DFT results

amorphous InGaZnO4, Ga atom (bonded to 4 O at 1.81 to 1.86 Å), defect-free, quenched sample 8; HSE06 on r²SCAN geometries (remark: such values missed their lab check; a learned potential made the glass; the sign means little, as η is near 1); quadrupole coupling C_Q of ⁷¹Ga -14.8 MHz